crystal, space group, case, functional, density of electronic states g(E) within roughly 0.4 eV on either side of the Fermi level [states/eV per atom]
Pd₂AuSnSb, "P3m1, trigonal", -, GGA-PBEsol, 0.401
PtCu₂Al, "P4/mmm, tetragonal", "neutral copper antisite on the platinum site, 32-atom supercell", GGA-PBEsol, 0.367
Ge₁₀SiC, "Cm, monoclinic", "neutral germanium vacancy (site 8 of 10), 36-atom supercell", GGA-PBEsol, 0.191
ScRhAu₂, "P4/mmm, tetragonal", "magnesium-on-scandium substitution, substitution level 1/8", HSE06, 0.109